Calculated properties

CHC adsorbed on Al/Co-terminated CoAl(110) precovered with 6.6 O per nm², 0.91 nm² cell
functional: optB88-vdW//rev-vdW-DF2
remark: the same calculation in rev-vdW-DF2 missed its lab check on clean surfaces
formation energy (reference species: CH4(g), H2(g)): 2.38 eV
change in adsorption energy relative to the clean surface (positive = weaker binding): -0.07 eV

ZnO (zinc oxide), nearest-neighbor Ag_{Zn}–Li_{Zn} pair, charge -1, spin 1/2, about Cs symmetry, nucleus: Ag with 4 O at 2.02 to 2.31 Å, part of the defect and with the most spin
functional: HSE06
remark: transition-metal guests' couplings missed their lab check; the orbital term is left out, and may be large
principal value of A(¹⁰⁷Ag) closest to zero: 13.4 MHz
intermediate-magnitude principal value of the ¹⁰⁷Ag hyperfine tensor: 18.2 MHz
strongest principal component of the silver-107 hyperfine interaction: -72.7 MHz
core-polarization contribution to the ¹⁰⁷Ag Fermi-contact hyperfine term: 15.0 MHz

a free-standing (001) film of 8 cation layers cut from polar orthorhombic (Pca21) Hf0.5Zr0.5O2, polar axis c, Hf and Zr in alternate planes, bare, faces named by its polarization as cut
functional: r²SCAN+rVV10
remark: this method missed its lab check; the film left that phase as it relaxed, and what it became depends on the search
percentage change from bulk in the separation of cation layers 7 and 8 (labelled from the positively polarised face): 4.9 %

InP (indium phosphide), In_{P} defect, charge -1, spin 1/2, about Cs symmetry, nucleus: In with 4 P at 2.55 to 2.56 Å, 6.51 Å from the atom with the most spin, mean of 2 alike
functional: r²SCAN on HSE06 geometries
Voronoi spin population of the atom: 0.013 electrons

bare Ru(0001), band of the C-H stretch of CH bonded to two C and Ru (4 modes per cell) at the reacting site before the step C5H5* + H* → CpH (earlier: CpH dissociates at a bond to H), 1.0 nm² cell
functional: r²SCAN+rVV10
remark: such values missed their lab check in r2SCAN+rVV10
intensity-weighted average harmonic wavenumber: 3169 cm-1
band position with Morse anharmonic correction: 3039 cm-1
harmonic frequency with H replaced by D: 2343 cm-1

amorphous 3:2:1 indium-gallium-zinc oxide, O atom (bonded to 1 In, 1 Ga and 1 Zn; to 1 In, 1 Ga and 2 Zn without the defect; 2.74 Å from the defect) at an O vacancy (charge +2; the missing O was bonded to 3 In; nearest metals In at 2.0 Å, In at 2.3 Å, In at 2.4 Å, Ga at 3.1 Å and Ga at 3.4 Å)
functional: r²SCAN
remark: such values missed their lab check; a learned potential made the glass
electric quadrupole coupling constant C_Q of the O-17 nucleus: 5.16 MHz
asymmetry parameter of the nuclear quadrupole interaction: 0.62

amorphous SiO2 with 4.1 F per nm², etch step (*O)3SiF + CF4(g) → (*O)2SiF2 + *OCF3 (CF4 breaking the Si-O back bond), at the Si that starts bonded to F at 1.56, O at 1.61, O at 1.62 and O at 1.64 Å, whose 1.64 Å bond breaks, 1.45 nm² cell
functional: r²SCAN+rVV10
remark: one patch of a glass that a learned potential made; one site of one small amorphous model; the surface is metastable, as it has a lower form
Si-F distance at the transition state (a bond that the reaction forms): 1.69 Å
O-C distance at the transition state (a bond that the reaction forms): 2.38 Å
scissile F–C bond length in the transition structure: 2.34 Å
scissile Si–O bond length in the transition structure: 1.77 Å

C2H2 adsorbed on the Al/Cu-terminated (101) surface of θ-CuAl2
functional: RPBE//rev-vdW-DF2
remark: the same calculation in rev-vdW-DF2 missed its lab check
Ead (negative = bound): -1.45 eV
formation energy (reference species: CH4(g), H2(g)): 3.08 eV

a single Zr adatom at a close-packed step of Mo(110)
functional: transition-state theory on PBEsol with r²SCAN+rVV10's prefactor
remark: the same calculation in r2SCAN+rVV10 missed its lab check on barriers
Γ_edge per path for hops along the step foot at 25 °C: 26000 s⁻¹
Γ_edge per path for hops along the step foot at 100 °C: 1e+06 s⁻¹
Γ_edge per path for hops along the step foot at 250 °C: 6.9e+07 s⁻¹
Γ_edge per path for hops along the step foot at 400 °C: 7.1e+08 s⁻¹

gas-phase abstraction Rh(EtCp)(cod) + OH → Rh(cyclo[CH2CH2CHCHCH2CHCHCH])(EtCp) + H2O, cod: 1,5-cyclooctadiene
functional: ωB97M-V//ωB97X-D3(BJ)
Eckart transmission coefficient for the highest-energy transition state at 100 °C: 1
Eckart transmission coefficient for the highest-energy transition state at 200 °C: 1
Eckart transmission coefficient for the highest-energy transition state at 300 °C: 1
Eckart transmission coefficient for the highest-energy transition state at 400 °C: 1

bare bixbyite Y2O3(111), Mo atom (in F5Mo; bonded to 5 F, and to O of the surface) of reacted MoF6 (split into F5Mo (on O and Y) and F (on Y)), coverage 0.52 per nm²
functional: r²SCAN+rVV10
remark: other products may be lower
shortest Mo-F bond distance: 1.83 Å
maximum bond distance r_max(Mo–F): 1.94 Å
Mo(adsorbate)-O(surface) bond distance: 1.78 Å
height h above the top non-H atom of the adsorbate-free slab: 2.1 Å

gas-phase dissociation Ti(NHMe)(NMe2)3⁺ → Ti(NHMe)(NMe2)2 + NMe2⁺ (rearranged)
functional: ωB97M-V//ωB97X-D3(BJ)
remark: not checked against measurements
energy of dissociation at 0 K: 2.15 eV

cubic RuTi in Pm-3m, solute Cd atoms, rich limits set by the pure elements or spontaneous vacancies, ignoring other compounds
functional: PBEsol on r²SCAN geometries
remark: the same calculation in r2SCAN missed its lab check; this route is in doubt
equilibrium Ea for Ru-vacancy-assisted diffusion from the ground-state site, Ru-rich: 8.63 eV
equilibrium Ea for Ru-vacancy-assisted diffusion from the ground-state site, Ti-rich: 5.11 eV

vacant O site in amorphous In–Ga oxide (In:Ga = 1:5), mean over sites
functional: r²SCAN
remark: a learned potential made the glass; not checked against measurements; the RPA puts such levels lower in energy
(0/2+) transition level below the conduction band: -0.11 eV

ClF3 on Cl-terminated Si0.5Ge0.5(100)-(2×1), with one Cl per dimer atom, coverage 0.82 per nm², reacted: split into Cl (on Si) and 3 × F (on Si), 3 Cl-F bonds opened
functional: RPBE-D3//r²SCAN+rVV10
remark: not checked against measurements; one random arrangement of the alloy; other products may be lower
reactive adsorption energy relative to the gas-phase molecule (negative = exothermic): -9.40 eV

added Mo atom in a-SiCN:H (H content 21 at.%), Fermi level at mid-gap
functional: HSE06 on r²SCAN geometries
remark: not checked against measurements; the glass is a bond-switching model; no lower charge was tried; the guest binds to a flaw of the glass in some cells
energetically favored charge state: 0.00 e

copper diffusion along the Σ11 (113)[1-10] symmetric tilt grain boundary in face-centered cubic rhodium
functional: PBEsol
remark: the same calculation in r2SCAN missed its lab check
energy barrier for migration along [1-10] of the pair formed by Cu on a Rh site and a Rh vacancy: 0.96 eV
energy barrier for migration along [33-2] of the pair formed by Cu on a Rh site and a Rh vacancy: 1.65 eV
energy barrier for Cu interstitial or interstitialcy migration along [1-10]: 1.92 eV
energy barrier for Cu interstitial or interstitialcy migration along [33-2]: 1.92 eV

Se vacancy with added 2 F near the interface of amorphous Al2O3 on monolayer WSe2, 1.6 Å into the monolayer WSe2 from interface 1
functional: HSE06+D3(BJ)
remark: one site in one model; the passivant doesn't stay bonded at the defect; includes a wider rearrangement of the stack; this method missed its lab check
-1/-3 transition energy above the valence-band top of single-layer WSe2: 1.53 eV

RuCl2(CO)3* → RuCl(CO)3* + Cl* over Al-terminated RuAl(100) in the presence of 5.6 CH3 per nm², 1.07 nm² cell
functional: harmonic transition-state theory on r²SCAN+rVV10//rev-vdW-DF2
remark: the same calculation in rev-vdW-DF2 missed its lab check on clean surfaces' barriers; the layer rearranges into a higher form than its reference, and a lower one may exist; any barrier to entering the layer is left out; may be too fast, as any rise to the separated fragments isn't counted
log10 of the reactive sticking probability at 300 °C, assuming no blocking by the layer: 0.0

amorphous 5:1:3 indium-gallium-zinc oxide, In atom (bonded to 6 O; to 5 O without the defect; 3.72 Å from the defect) at an O vacancy (charge +2; the missing O was bonded to 2 In and 2 Zn; nearest metals Zn at 2.4 Å, In at 2.6 Å, Zn at 2.6 Å, In at 2.7 Å and In at 3.3 Å)
functional: HSE06 on r²SCAN geometries
remark: such values missed their lab check, which had only other elements; a learned potential made the glass; includes a lasting rearrangement of the glass; the sign means little, as η is near 1
nuclear quadrupole interaction constant C_Q(¹¹⁵In): 385 MHz

bare rutile SnO2(110), ordered monolayer of the carboxylic acid C5H10O2 (R-COOH → RCOO* + H*, R = butyl, H* on a surface anion), 3.11 molecules per nm², 2 per cell
functional: rev-vdW-DF2
remark: this kind of calculation missed its lab check; sensitive to the slab's thickness; such changes were mostly too negative
coating-induced vacuum level shift without band bending: -1.77 eV

hydroxylated monoclinic ZrO2 (001) facet with 7.5 μ-OH groups per nm², N atom (in C8H26HfN4; bonded to 2 C and Hf; one of 2 alike) of reacted Hf(NMe2)4 (turned into C8H26HfN4 (with H2 from the slab, on O)), coverage 0.93 per nm²
functional: HSE06 ΔSCF on r²SCAN+rVV10 geometries
remark: not checked against measurements; other products may be lower
N 1s binding energy shift relative to N bonded to 2 C and one Hf in gas-phase TDMAH: -0.31 eV

amorphous indium gallium oxide with an atomic In:Ga ratio of 2:1, O atom (bonded to 2 In and 1 Ga; 2.69 Å from the defect) at an O vacancy holding two H (charge +2; as one H on metal and a hydroxyl; the missing O was bonded to 4 In; nearest metals In at 2.1 Å, In at 2.2 Å, In at 2.5 Å, In at 2.6 Å and Ga at 3.6 Å)
functional: r²SCAN
remark: such values missed their lab check; a learned potential made the glass
electric quadrupole coupling constant C_Q of the O-17 nucleus: 6.09 MHz
asymmetry parameter of the nuclear quadrupole interaction: 0.32

atomic F adsorbed on Al-terminated Al3Ti(110) precovered with 15.0 F per nm², 1.4 nm² cell
functional: rev-vdW-DF2
remark: the surface itself rearranges; the layer rearranges into a higher form than its reference, and a lower one may exist; an adsorbed state may be short-lived; the layer has a lower arrangement that the search missed; may include a further rebuilding of the surface
adsorbate net charge from Bader charge analysis: -0.91 e
work function change upon adsorption, ΔΦ: 0.04 eV
harmonic ν_max of the adsorbate: 456 cm-1

fluorite calcium fluoride, H_{i} defect, net spin 0 μB at charge +1 and 1 μB at charge 0
functional: HISS
remark: one charge is never the lowest (negative U)
mass-weighted structural difference ΔQ = (Σ mi ΔR_i²)^½ between charge states +1 and 0: 4.54 amu^½ Å
maximum atomic displacement between charge states +1 and 0: 1.92 Å

fluorinated bixbyite In2O3(111), with 3.4 F per nm², ligand transfer F* + AlH(CH3)2 → H* + AlF(CH3)2, which hands H to a top In atom (originally bonded to 3 O and 3 F), 1.78 nm² cell
functional: ωB97M-V//r²SCAN+rVV10
remark: not checked against measurements; the reagent may bind far more strongly at the surface's O
initial-state adsorption energy E_ads (negative values indicate binding): -2.42 eV

aqueous GeH2-Ge on an edge of a ten-atom cage cut from germanium and capped with H, as on a (100) face, before any attack on the bond shown by the dash
functional: ωB97M-V/SMD//B3LYP-D4
bond order (Wiberg) of the Ge–Ge linkage to the departing fragment: 0.98
intrinsic atomic orbital partial charge on the central germanium atom: 0.17 e
leaving-germanium IAO charge: 0.04 e
HOMO energy: -8.899 eV
LUMO energy (may be a diffuse state): 0.932 eV

a-Si3N4 surface model with 4.3 NH2 sites and 4.3 NH sites per nm², etch step (*N)2SiF2 + HF(g) → (*N)SiF3 + *NH (HF breaking the Si-N back bond; once the site has reacted with 1 HF), at the Si that starts bonded to F at 1.59, F at 1.61, N at 1.73 and N at 1.75 Å, whose 1.73 Å bond breaks, 1.16 nm² cell
functional: RPBE//r²SCAN+rVV10
remark: r2SCAN+rVV10 missed its lab check on barriers; a proton is already shared or passed in the adsorbed state; its edge-sharing tetrahedra may be unusually reactive; one patch of a glass that a learned potential made; one site of one small amorphous model; the surface is metastable, as it has a lower form
E_act (adsorbed reactants → TS): 1.51 eV

AlN (aluminum nitride), nearest-neighbor Ge_{Al}–O_{N} pair, charge -1, spin 1/2, about C1 symmetry, nucleus: Al with 4 N at 1.87 to 1.90 Å, 5.04 Å from the atom with the most spin
functional: HSE06
remark: this charge is never the stable one; the isotropic part lacks core polarization
smallest-magnitude principal component of A(²⁷Al): 15.6 MHz
aluminum-27 A-tensor principal value ranked second by magnitude: 15.7 MHz
aluminum-27 A-tensor principal value with the largest magnitude: 18.8 MHz

cubic NbC (niobium carbide) in Fm-3m, yttrium diffusion via vacancies, on Nb's site, paired with a vacancy of Nb
functional: r²SCAN
remark: not checked against measurements; activation energies built on it missed their lab check
Em (3D): 4.80 eV
E_saddle,max (solute hops) − E_min (solute–vacancy pair): 4.20 eV

amorphous 1:4:1 indium-gallium-zinc oxide, Ga atom (bonded to 5 O at 1.87 to 1.99 Å), defect-free, quenched sample 6
functional: LAK on r²SCAN geometries
remark: such values missed their lab check; a learned potential made the glass
quadrupole interaction constant C_Q of the ⁷¹Ga nucleus: -7.6 MHz

gaseous La(iPr-fmd), name: (N,N'-diisopropylformamidinato)lanthanum
functional: G0W0@ωB97X-D3(BJ)//ωB97X-D3(BJ)
remark: not checked against measurements; a ground state's spin is unsure
BE of occupied level 7 (levels counted from the highest, degeneracies grouped): 12.5 eV
BE of occupied level 8 (levels counted from the highest, degeneracies grouped): 12.9 eV
BE of occupied level 9 (levels counted from the highest, degeneracies grouped): 13.3 eV
BE of occupied level 10 (levels counted from the highest, degeneracies grouped): 13.7 eV
BE of occupied level 11 (levels counted from the highest, degeneracies grouped): 13.7 eV
BE of occupied level 12 (levels counted from the highest, degeneracies grouped): 14.6 eV